hydroxylated (-111) face of monoclinic-phase ZrO2 bearing 4.5 bridging OH groups per square nanometer, surface Zr atom (bonded to 6 O, and to Cl of the adsorbate; 1.7 Å below the adsorbate-free surface's top heavy atom) beside reacted HCl (split into Cl (on Zr) and H (on O)), θ = 0.75 nm⁻² | r²SCAN ΔSCF on r²SCAN+rVV10 geometries (remark: its lab check passed, but had no case like this; its calibration, in a metal, may not carry over; other products may be lower; less sure for a transition metal in a compound) | Zr 3d5/2 BE (vs. E_vac of the adsorbate-free surface, one-point calibration to experiment): 186.23 eV